Computed values

formula & symmetry & theory & result \\
\hline
Zr7In3 & C2/m & r²SCAN & resistivity times mean free path along worst axis 23.5 ×10⁻¹⁶ Ω m² \\
Ca2MnGaO5 & Pnma, No. 62 & r2SCAN+U & resistivity times mean free path along worst axis 170 ×10⁻¹⁶ Ω m²; spin polarisation of current 100 % \\